Simulation summary

Q: What does GGA-PBEsol give for triclinic AlGaMgS₃Te (P1, triclinic)?
A: The formation energy is -0.89 eV per atom.

Task: estimate the r2SCAN+SOC result for monoclinic Sc₅Y₂N₇ (C2/m, monoclinic) (remark: doubtful: it includes the strain energy of another functional's geometry).
Answer: formation energy -2.07 eV per atom